First-principles data

diamond cubic Si, substitutional boron impurity paired with a substitutional tellurium impurity, in its lowest form at each charge
functional: HSE06
lowest principal elastic dipole moment at charge 0 (positive sign: defect expands the lattice): -3.8 eV
median of the three elastic dipole tensor eigenvalues for the defect with charge 0 (positive when the crystal tends to expand): -3.8 eV
largest eigenvalue of the defect force-dipole tensor at charge 0 (positive when the defect expands the lattice): -2.0 eV

CH3CHCH2 adsorbed on Rh(111) precovered with 4.0 CH3C per nm², 1.01 nm² cell
functional: RPBE//rev-vdW-DF2
remark: the same calculation in rev-vdW-DF2 missed its lab check on clean surfaces
adsorption energy E_ads (negative = bound): 0.21 eV
change in adsorbate binding energy from the clean surface (positive = weakened, negative = strengthened): 0.50 eV

the gas-phase dissociative ionization e⁻ + TiCpBr3 → TiBr3 + Cp⁺ + 2 e⁻
functional: r²SCAN-D4//ωB97X-D3(BJ)
remark: not checked against measurements
0 K thermochemical threshold energy: 11.42 eV

bond scission in Ta(CH3O)3(NH)* to give Ta(CH3O)2(NH)* and CH3O* on the N-terminated ε-TaN(10-11) slab
functional: harmonic transition-state theory on optB88-vdW//rev-vdW-DF2
remark: the same calculation in rev-vdW-DF2 missed its lab check on barriers
log10 of the forward rate coefficient in s⁻¹ at 200 °C: 8.2
log10 of the forward rate coefficient in s⁻¹ at 300 °C: 9.2
log10 of the forward rate coefficient in s⁻¹ at 400 °C: 9.9
log10 of the site-normalized backward rate constant in s⁻¹ at unit coverages, 300 °C: 0.5

CH3CH(CH3)NCH2 adsorbed on the Al/Co termination of CoAl(110)
functional: optB88-vdW//rev-vdW-DF2
remark: the same calculation in rev-vdW-DF2 missed its lab check on binding energies
G_ads (harmonic), 10 Pa, 200 °C: -0.64 eV
G_ads (harmonic), 10 Pa, 300 °C: -0.35 eV
G_ads (harmonic), 10 Pa, 400 °C: -0.06 eV

isolated He⁰–Be⁰ atom pair, lowest electronic state found, spin-unrestricted
functional: scalar-relativistic MP2
remark: unlike r2SCAN's
net number of unpaired electrons at 0.125 Å: 0.00
net number of unpaired electrons at 0.6 Å: 0.00
net number of unpaired electrons at 0.7 Å: 0.00
net number of unpaired electrons at 0.8 Å: 0.00
net number of unpaired electrons at 0.9 Å: 0.00

amorphous InGaZnO4 of low density (4.75 g/cm³), Ga atom (bonded to 5 O at 1.84 to 2.07 Å), defect-free, quenched sample 5
functional: HSE06 on r²SCAN geometries
remark: such values missed their lab check; a learned potential made the glass
gallium-71 quadrupolar coupling C_Q: -10.3 MHz

the reaction CH2NH2* → CH2* + NH2* on W(110)
functional: harmonic transition-state theory on rev-vdW-DF2
remark: this method missed its lab check on barriers
log10 of the forward rate coefficient in s⁻¹ at 200 °C: 6.2
log10 of the forward rate coefficient in s⁻¹ at 300 °C: 7.5
log10 of the forward rate coefficient in s⁻¹ at 400 °C: 8.4
log10 of the site-normalized backward rate constant in s⁻¹ at unit coverages, 300 °C: -3.1